1. O-vacancy defect with NH added, near the a-HfO2/a-SiO2 heterointerface, 5.5 Å into the amorphous SiO2 from interface 1: HISS (remark: one site in one model; not checked against measurements) passivation energy E_pass with N2 and H2 molecules as atom reservoirs, negative for exothermic, at mid-gap EF of amorphous HfO2 -1.44 eV, ΔE for passivation by NH3 with H2 released, negative if exothermic, EF at mid-gap of a-HfO2 -0.21 eV
2. Si dangling bond (backed by three C) with added NH2 near the interface of nitrided SiO2 on the polar faces of 4H-SiC, 0.7 Å into the 4H-SiC from interface 1, the Si face, (0001), of 4H-SiC against nitrided SiO2: HISS (remark: one site in one model; the site was built around H, so may be tight; a lower structure may be missing; its depth differs with its charge; not checked against measurements) passivation reaction energy (negative if exothermic) exchanging atoms with N2 molecules and H2 molecules (Fermi level at mid-gap of 4H-SiC) -3.21 eV, energy of passivation by NH3 with release of 1/2 H2 (exothermic if negative), Fermi level at mid-gap of 4H-SiC -1.98 eV
3. As dangling bond (backed by one As, one Ga and one In) with added NH2 near the interface of Al2O3 on As-terminated In0.5Ga0.5As(001), 1.3 Å into the In0.5Ga0.5As from interface 2, the lower As-terminated (001) face of In0.5Ga0.5As against Al2O3: HSE06 (remark: one site in one model; the site was built around H, so may be tight; a lower structure may be missing; the passivant also bonds to other atoms; its depth differs with its charge; not checked against measurements) ΔE of passivation with N2 and H2 molecular references at EF = E_midgap(In0.5Ga0.5As), negative = exothermic -1.00 eV, passivation energy ΔE_pass with NH3 as precursor and 1/2 H2 as by-product (negative = exothermic), EF at midgap of In0.5Ga0.5As 0.11 eV
4. a Ga dangling bond (backed by three N) with added NH2 near the interface of Si3N4 on the polar faces of GaN, 0.6 Å into the GaN from interface 1, the Ga face, (0001), of GaN against Si3N4: HSE06 (remark: one site in one model; the site was built around H, so may be tight; a lower structure may be missing; its depth differs with its charge; not checked against measurements) ΔE of passivation with N2 and H2 molecular references at EF = E_midgap(GaN), negative = exothermic -0.27 eV, passivation energy ΔE_pass with NH3 as precursor and 1/2 H2 as by-product (negative = exothermic), EF at midgap of GaN 0.84 eV